Simulation summary

Within MS-B86bl, the Au_{Zn} defect (4-fold site) in orthorhombic Sr2Pt4Zn3Ga (C222) (1 of 9 replaced) is found to have a density of states within about 0.4 eV of the Fermi level of 0.316 states/eV per atom.
Within DFT (PBEsol), Pd substituting for Ni in SrRuNiSi2 (I-4m2) (1 in 5) is found to have a density of states within about 0.4 eV of the Fermi level of 0.446 states/eV per atom.
The Mo_{Hf} defect (14-fold site) in trigonal Hf6CoP2 (P31m) (1 of 18 replaced) was studied in HSE06 hybrid DFT, where its density of states within about 0.4 eV of the Fermi level equals 0.445 states/eV per atom.
Cd substituting for In in InAu2Bi (Pmmn) (1 in 8) was studied in vdW-DF-C09, where its density of states within about 0.4 eV of the Fermi level equals 0.378 states/eV per atom.
Within HSE06 hybrid DFT, the Ir_{Co} defect in cubic VCo3 (Pm-3m) (1 of 24 replaced) is found to have a density of states within about 0.4 eV of the Fermi level of 0.349 states/eV per atom.
Within vdW-DF-cx, tetragonal TiIr is found to have a density of states within about 0.4 eV of the Fermi level of 0.955 states/eV per atom.
orthorhombic Y2ScNiCu2Al3 (Amm2) was studied in r2SCAN meta-GGA, where its density of states within about 0.4 eV of the Fermi level equals 0.674 states/eV per atom.
tetragonal HfZrTiNi (I4/mmm) was studied in LAK, where its density of states within about 0.4 eV of the Fermi level equals 1.067 states/eV per atom.
Within DFT-LDA, orthorhombic Ti3Nb2VN6 (Pmm2) is found to have a density of states within about 0.4 eV of the Fermi level of 0.507 states/eV per atom.
The Fe_{Al} defect in gamma-titanium aluminide (1 of 16 replaced) was studied in DFT (PBEsol), where its density of states within about 0.4 eV of the Fermi level equals 0.873 states/eV per atom.
Within r2SCAN+SOC, the neutral Zr_{i} defect in hexagonal HfZrSnN (P-6m2) (32-atom host supercell) is found to have a density of states within about 0.4 eV of the Fermi level of 0.419 states/eV per atom.
Within DFT (PBEsol), the Rh_{Ir} defect (next to 12 Ir) in tetragonal Ir3Cu (P4/mmm) (16.7% Rh doping) is found to have a density of states within about 0.4 eV of the Fermi level of 0.905 states/eV per atom.